DFT results

WReSe2Te2 (space group P3m1, no. 156) was studied in PBE+D3(BJ), where its E_f equals -0.11 eV per atom.
Within r2SCAN meta-GGA, ScZn3 (space group P63/mmc, no. 194) is found to have a density of states within about 0.2 eV of the Fermi energy of 0.428 states/eV per atom.
Within GGA-PBE, Ni2Cu3 (space group C2/m, no. 12) ((001)-plane biaxial strain: +1.2%) is found to have a strain energy of 2.093 meV/atom and a direction-averaged in-plane stress σip (positive for tension) of 2.518 GPa.
Within DFT-LDA, a two-dimensional (2D) nanosheet of PdSeO3 (under an in-plane biaxial strain of +3%) is found to have a valence band maximum below the vacuum level of 5.76 eV.
Within optB88-vdW, Lu2FeAl3 (space group R-3m, no. 166) (remark: doubtful: it includes the strain energy of another functional's geometry) is found to have an E_f of -0.41 eV per atom.
CdZnSe2 (space group P3m1, no. 156) (same cell size and shape as CdZnS2) was studied in GGA-PBEsol (remark: doubtful), where its direction-averaged optical dielectric constant equals 7.398 and its polarization-averaged long-wavelength refractive index equals 2.720.
Within GGA-PBEsol, HfGe2TiO8 (space group C2/m, no. 12) (same cell size and shape as HfZr2TiO8) (remark: doubtful) is found to have a direction-averaged optical dielectric constant of 6.194 and a polarization-averaged long-wavelength refractive index of 2.489.
Within GGA-PBEsol, In4Sb3P (space group P-43m, no. 215) is found to have a volume per atom of 32.5 Å^3/atom.